At the DFT-PBEsol level, MoSi₂ (C11b structure) with Si replaced by Ti at the (112)[11̄0] STGB (1.22 solute atoms per nm²) (remark: not checked against measurements) shows a minimum E_seg with respect to an equivalent bulk MoSi₂ site (negative if bound) of -1.41 eV.